DFT results

monoclinic Hg3I3Sb [Pm, No. 6] by PET-OMAD-S (machine-learned potential) -> enthalpy of formation -0.3 eV/atom
orthorhombic B6NP5 [Pmm2, No. 25] by HSE06 -> enthalpy of formation -0.4 eV/atom
BaAgSn6 [P4/mmm] by SOGGA -> enthalpy of formation -0.3 eV/atom
rhombohedral AlB6Sb7 [R3, No. 146] by SCAN (remark: doubtful: it includes the strain energy of another functional's geometry) -> enthalpy of formation 0.4 eV/atom
rhombohedral GeMgN2 [R-3m, No. 166] by PET-OMat-S (machine-learned potential) -> enthalpy of formation 0.1 eV/atom
orthorhombic Lu2S2Te [Immm, No. 71] by PET-OMat-S (machine-learned potential) -> enthalpy of formation -1.8 eV/atom
tetragonal FSeSm [P4/nmm, No. 129] by PBEsol -> enthalpy of formation -2.7 eV/atom
monoclinic O8V3Zr [Cm, No. 8] by r²SCAN -> enthalpy of formation -2.9 eV/atom